- baddeleyite-type HfO2, Cu_i center, net spin moment: 0 μB for charge +1, 1 μB for charge 0: DFT (r2SCAN) (remark: one charge is never the lowest (negative U); the host also self-traps holes; such energies were too low in their lab check) vertical emission energy if radiative (hole capture at charge 0) 2.98 eV